Simulation summary

Compound & Symmetry & System & Functional & Calculated band gap [eV] & measured \\
\hline
WCuAl & Imma & - & DFT-HSE06 & 0.00 & - \\
Ti₅Ga & Cmmm & +3% uniaxial strain along [001] & r2SCAN+SOC & 0.00 & - \\
orthorhombic perovskite LaGaO₃ & - & -0.75% biaxial strain in the (001) plane & DFT-PBEsol & 3.73 & unstrained LaGaO3 (orthorhombic perovskite, Pnma): band gap 4.4 eV \\
Pb2CGe & P3m1 & - & HSEsol+SOC & 0.00 & - \\
InGaBi2 & P-4m2 & - & DFT-PBEsol & 0.00 & - \\
Be₃Zn₃S₅Se & P3m1 & +1% biaxial strain in the (0001) plane & rev-vdW-DF2 & 2.20 & - \\
RbK₂LaI₆ & R3 & - & DFT-HSE06 & 4.76 & - \\
Rb₂PdSe₂ & Immm & - & DFT-HSE06 & 1.82 & - \\
Sc₂AlN₃ & Immm & at 4 GPa & DFT-HSE06 & 1.54 & - \\
rock-salt SrO & Fm3̄m & - & DFT-HSE06 & 4.72 & band gap 6.0 eV (NaCl type, approximate) \\
La3YIn4S12 & Pm & - & DFT-HSE06 & 2.44 & - \\
CaB₂SiS₆ & P1 & - & DFT-HSE06 & 3.74 & - \\
Nb3W & Pm-3n & - & r2SCAN+SOC & 0.00 & - \\
HgSn₃Te₃Se & Amm2 & on the lattice of PbSn3Te3Se & HISS & 0.00 & - \\
cubic SnO₂ & Pa3̄ & - & DFT (LDA) & 1.06 & SnO2 (phase not stated): band gap 3.5 eV (approximate value, undoped n-type) \\
InAlSb2 & P3m1 & -1.5% biaxial strain in the (0001) plane & GW (G0W0 from PBEsol) & 0.95 & - \\
LaAuS₃ & P2₁/m & - & PBEsol0 & 2.45 & - \\
Mg₃Zn₃S₂Se₄ & Cm & +2% uniaxial strain along [010] & revPBE0 & 3.75 & - \\
BN & F4̄3m & - & DFT-r2SCAN & 4.98 & band gap 6.1 eV (cubic) \\
Ti₂MoB₂ & P4/mbm & - & DFT (LDA) & 0.00 & - \\
Mg4S2SeTe & I-42m & - & DFT-HSE06 & 3.12 & - \\
In4PAs3 & Pm & - & r2SCAN0 & 1.50 & - \\
La₇In & Fm3̄m & - & DFT-PBEsol & 0.00 & - \\
Li₅CuO₂Te & P4/mmm & - & mTASK & 2.92 & - \\